formula & space group & method & result \\
\hline
Zr3Zn3O & Fd-3m & r²SCAN & Zr 4d partial density of states at the Fermi level per eV per Zr atom 1.11; Zn 3d partial density of states at the Fermi level per eV per Zn atom 0.018; O 2p partial density of states at the Fermi level per eV per O atom 0.071 \\
BaPd2AuP & P4/nmm & r²SCAN & Ba 5d partial density of states at the Fermi level per eV per Ba atom 0.36; Pd 4d partial density of states at the Fermi level per eV per Pd atom 0.66; Au 5d partial density of states at the Fermi level per eV per Au atom 0.088; P 3p partial density of states at the Fermi level per eV per P atom 0.57 \\
Sc3RuRh2Ga3 & P-62m & r²SCAN & Sc 3d partial density of states at the Fermi level per eV per Sc atom 0.83; Ru 4d partial density of states at the Fermi level per eV per Ru atom 0.66; Rh 4d partial density of states at the Fermi level per eV per Rh atom 0.52; Ga 4s partial density of states at the Fermi level per eV per Ga atom 0.044; Ga 4p partial density of states at the Fermi level per eV per Ga atom 0.70 \\
Ca3Pd2Ga9 & Immm & r²SCAN & Ca 3d partial density of states at the Fermi level per eV per Ca atom 0.25; Pd 4d partial density of states at the Fermi level per eV per Pd atom 0.22; Ga 4s partial density of states at the Fermi level per eV per Ga atom 0.028; Ga 4p partial density of states at the Fermi level per eV per Ga atom 0.24 \\
copper monotelluride (CuTe) & P-3m1 & r2SCAN+rVV10 & Cu 3d partial density of states at the Fermi level per eV per Cu atom 0.26; Te 5s partial density of states at the Fermi level per eV per Te atom 0.008; Te 5p partial density of states at the Fermi level per eV per Te atom 0.73 \\
Ca3Ir2Si3 & Cmcm & r²SCAN & Ca 3d partial density of states at the Fermi level per eV per Ca atom 0.33; Ir 5d partial density of states at the Fermi level per eV per Ir atom 0.44; Si 3p partial density of states at the Fermi level per eV per Si atom 0.49 \\
ScPd5S & P4/mmm & r²SCAN & Sc 3d partial density of states at the Fermi level per eV per Sc atom 0.38; Pd 4d partial density of states at the Fermi level per eV per Pd atom 0.40; S 3p partial density of states at the Fermi level per eV per S atom 0.72 \\
ScPdIn & P-62m & r²SCAN & Sc 3d partial density of states at the Fermi level per eV per Sc atom 1.06; Pd 4d partial density of states at the Fermi level per eV per Pd atom 0.16; In 5s partial density of states at the Fermi level per eV per In atom 0.028; In 5p partial density of states at the Fermi level per eV per In atom 0.66 \\
ScNi2RuC & P4/mmm & r²SCAN & Sc 3d partial density of states at the Fermi level per eV per Sc atom 0.15; Ni 3d partial density of states at the Fermi level per eV per Ni atom 0.45; Ru 4d partial density of states at the Fermi level per eV per Ru atom 0.62; C 2p partial density of states at the Fermi level per eV per C atom 0.27 \\
CaSc5Ag6 & Immm & r²SCAN & Ca 3d partial density of states at the Fermi level per eV per Ca atom 0.50; Sc 3d partial density of states at the Fermi level per eV per Sc atom 1.03; Ag 4d partial density of states at the Fermi level per eV per Ag atom 0.063 \\
Sr2PdSn2 & C2/m & r²SCAN & Sr 4d partial density of states at the Fermi level per eV per Sr atom 0.37; Pd 4d partial density of states at the Fermi level per eV per Pd atom 0.28; Sn 5s partial density of states at the Fermi level per eV per Sn atom 0.027; Sn 5p partial density of states at the Fermi level per eV per Sn atom 0.58 \\
In3Bi & I4/mmm & r2SCAN+rVV10 & In 5s partial density of states at the Fermi level per eV per In atom 0.13; In 5p partial density of states at the Fermi level per eV per In atom 0.27; Bi 6s partial density of states at the Fermi level per eV per Bi atom 0.049; Bi 6p partial density of states at the Fermi level per eV per Bi atom 0.42 \\